Calculated properties

Within HLE17, HfZrO4 (P21) (2 + 2 superlattice) is found to have a mean electron effective mass of 2.32 m_e.
Within r²SCAN, Cs$_2$BiSbTe$_4$ (Pm, no. 6) (2 + 2 superlattice) is found to have a mean electron effective mass of 0.17 m_e.
Within r²SCAN, ordered Zn0.5Cd0.5S0.25Se0.25Te0.5 (P-4, tetragonal) (m/n superlattice, m = 2, n = 2) is found to have a mean electron effective mass of 0.11 m_e.
Sr2GaNbO6 (Fm-3m) was studied in r²SCAN (remark: doubtful), where its mean electron effective mass equals 1.29 m_e.